Simulation summary

Within DFT (r2SCAN), Cl substituting for Si at the tetragonal WSi2(110)/Ti-terminated TiN(111) coincidence interface (Γ = 1/0.71 atoms/nm², 4:9 interface supercell, twisted by 0.2°, TiN lattice strained 1.2% and 0.4%) (remark: not checked against measurements; an idealized interface, with no sites tried inside the TiN; the conductor would break within itself first) is found to have an impurity segregation energy to the cleaved TiN face from substitutional solution in bulk WSi2 (negative favours segregation) of -6.79 eV.